At the transition-state theory with Eckart tunneling on ωB97M-V//ωB97X-D3(BJ) level, the insertion channel of the gas-phase SiCl<sub>2</sub> + SiH(CH<sub>3</sub>)<sub>3</sub> reaction leading to CH<sub>3</sub>SiH(CH<sub>3</sub>)SiCl<sub>2</sub>CH<sub>3</sub> (remark: this method missed its lab check on rates; may be far slower at low pressure) shows a base-10 logarithm of the high-pressure-limit probability of reaction per collision at 100 °C of -21.1, a base-10 logarithm of the high-pressure-limit probability of reaction per collision at 200 °C of -17.9, a base-10 logarithm of the high-pressure-limit probability of reaction per collision at 300 °C of -15.8 and a base-10 logarithm of the high-pressure-limit probability of reaction per collision at 400 °C of -14.3.
According to r2SCAN+rVV10, the reaction Zn-O + HCl → Zn-Cl + H-O of one molecule with one Zn-O bond in InGaZnO<sub>4</sub> in non-crystalline form (at one 1.97 Å bond picked for a low product, with the attacked Zn bonded to 4 O, and the leaving O to 2 Zn and 2 In at angles of 84°, 113° and 166° to the bond, in the product) (remark: a learned potential made the glass; other bonds change too; the molecule falls apart with no barrier; the attacked bond doesn't fully break) has a Bader effective charge of the Zn being attacked of 1.30 e, a Bader charge q(O) of the leaving atom of -1.31 e, a Bader charge q of the Cl from the incoming molecule of -0.70 e and a net Bader charge on the transferring H of 0.63 e.
At the ωB97M-V/SMD//B3LYP-D4 level, HO<sub>2</sub>⁻ cleavage of the Si–N bond in Si(OH)F<sub>2</sub>–NHSiH<sub>3</sub> (Si3N4 cluster model) in aqueous solution, without O–O bond scission (associative pathway, 3 additional explicit waters, etchant concentration 1 mol/L) (remark: this method missed its lab check) shows a relative electronic energy of intermediate 3 (adduct, separated reactants as zero) of -66.9 kJ mol⁻¹, an electronic energy ΔE of transition state 4 (Si–N bond rupture) referenced to the free reactants of -64.1 kJ mol⁻¹ and an electronic energy of the product complex relative to the isolated reactants of -135.5 kJ mol⁻¹.
According to transition-state theory on r2SCAN+rVV10, an isolated Pb adatom on the bare TaC(100) surface (remark: this method missed its lab check on barriers) has a surface-diffusion hop rate per path, lowest-barrier direction, 25 °C of 7500 s⁻¹, a surface-diffusion hop rate per path, lowest-barrier direction, 100 °C of 310000 s⁻¹, a surface-diffusion hop rate per path, lowest-barrier direction, 250 °C of 2.1e+07 s⁻¹ and a surface-diffusion hop rate per path, lowest-barrier direction, 400 °C of 2.2e+08 s⁻¹.